At the r2SCAN+rVV10 level, SbB3N3Cl3 in P21 shows an atomic volume of 19.1 Å³ per atom.